Calculated properties

r²SCAN ΔSCF on r²SCAN+rVV10 geometries run on hydroxylated m-HfO2(-111) with terminal and bridging OH coverages of 2.3 and 2.3 nm⁻², O atom (bonded to N, and to Hf of the surface) of intact adsorbed N2O, adsorbate coverage of 0.76 per nm² (remark: its lab check passed, but had no case like this) finished: O 1s initial-state shift vs. the substrate line = 3.79 eV
r²SCAN ΔSCF on r²SCAN+rVV10 geometries run on SiO2(101) (α-cristobalite, single SiOH: 4.9 nm⁻²), O atom (in C4H10AlO4; bonded to 2 O) of the adsorbed product of the step O-AlMe(OiPr)* + O3 → O-Al(OiPr)(CH2-OOOH)* (earlier: AlMe2(OiPr) monomer binds at O-H and loses Me as CH4), adsorbate coverage of 0.61 per nm² (remark: its lab check passed, but had no case like this; the product may have lower forms) finished: O 1s initial-state shift vs. the substrate line = 3.53 eV